Simulation summary

| Compound | Symmetry | Case | Functional | Result |
|---|---|---|---|---|
| tetragonal NiKNaF4 | I4mm, #107 | - | LAK | net spin moment 0.29 μB/atom |
| tetragonal Co6WTa | P4/mmm, #123 | -3.6% uniaxial strain along [110] | GGA-PBE | mean lateral strain ε_lat 0.940 % |
| trigonal ordered Ge0.75Si0.25 | P3m1, #156 | - | GGA-PBEsol | length of lattice vector a 3.960 angstrom; lattice constant c 13.05 angstrom; volumetric mass density 4.609 g/cm³; nearest-neighbor distance averaged over all atoms 2.425 angstrom; minimum distance from Si to its nearest neighbors 2.416 angstrom; maximum distance from Si to its first-shell neighbors 2.422 angstrom |
| orthorhombic NbPb2ScO6 | Amm2, #38 | -1% biaxial strain in the (100) plane | GGA-PBE | strain energy 1.508 meV per atom; average of the two in-plane principal stresses (tension taken as positive) -1.473 GPa |